Simulation summary

clean TiN(100), reaction SiMe2(nBu)(NMe2) → SiMe2(nBu)* + NMe2* (SiMe2(nBu)(NMe2) = butyl(dimethylamino)dimethylsilane), surface cell area 1.16 nm² | optB88-vdW//r2SCAN+rVV10 (remark: not checked against measurements) | reaction energy with the products still adsorbed and the surface annealed, referenced to the separated reactants -0.50 eV